{"formula": "Cu2GdNiO6", "sg": "P-1", "xc": "DFT-r2SCAN", "mean atomic volume [Å³/atom]": 12.9}
{"formula": "Ac2AgO4", "sg": "I4/mmm", "xc": "DFT-r2SCAN", "mean atomic volume [Å³/atom]": 16.6}